DFT results

According to HSE, In3CrO6 [R-3] has a computed minimum direct band gap of 3.03 eV.
At the r²SCAN level, the (111) surface of Mg3CuAu4 [P4/mmm] shows a γ_surf of 1.0 J m⁻².
According to r²SCAN, UNi4Cu [F-43m] has an enthalpy of formation of -0.2 eV/atom.
At the r²SCAN level, the (30-1) surface plane of ordered ZnGeAs0.5P1.5 [C2] shows a γ_surf of 0.9 J m⁻².
At the r2SCAN+rVV10 level, Ba8Sb4H2O [I4/mmm] shows a modulus of rigidity of 23 GPa and an E of 56 GPa.
According to r²SCAN, BiInTe [Pnma] has a bulk modulus B of 20 GPa.
According to r²SCAN, Ag2(NO3)I [P212121] has a total magnetic moment per atom of 0.0 Bohr magnetons per atom.
According to r²SCAN, K2Ca4USi4O16 [P-1] has a computed VBM–CBM gap of 2.3 eV.